First-principles data

When atomic bromine on the bare Ir(111) surface (θ = 0.98 nm⁻²) is calculated with rev-vdW-DF2, the length of the shortest adsorbate-to-surface Br-Ir bond is 2.61 Å.
We ran DFT-PBEsol on the band of the Si-Cl stretch of Cl bonded to Si (mixed with the motion of the slab's own bonds; one mode per cell) at the reacting site after the step O-H* + SiH2Cl2 → O-SiH2Cl* + HCl on hydroxylated α-Al₂O₃(0001) surface with 15.3 bridging OH groups per nm² (lateral cell size 1.4 nm²) (remark: not checked against measurements; the product may have lower forms; less sure, as it couples to atoms that were held; rough, from few k-points) and found that its in-plane infrared intensity Ix + Iy per cell is 220 km/mol.
When substitutional Al on the Ni site in amorphous Ni₅₀Zr₅₀ (site-averaged) is calculated with DFT-r2SCAN (remark: a learned potential made the glass), the electrons lost by Al according to Bader charge analysis is -0.56 e, the Al Bader volume is 18.6 Å³, the magnetic moment on Al is 0.0 μ_B and the shortest interatomic distance from Al is 2.54 Å.
When an O atom (bonded to 3 In and 1 Zn; 3.21 Å from the defect) at interstitial H (charge -1; as a hydroxyl; nearest metals Ga at 2.5 Å, In at 2.6 Å, In at 2.7 Å, Ga at 2.8 Å and In at 3.1 Å) in amorphous InGaZnO_x (In/Ga/Zn molar ratio 4/1/1) is calculated with HSE06 on r²SCAN geometries (remark: such values missed their lab check; a learned potential made the glass; metals trap two of the electrons, and in HSE06 such forms are almost never as stable as charge +1; includes a lasting rearrangement of the glass), the C_Q (e²qQ/h) of ¹⁷O is 1.97 MHz.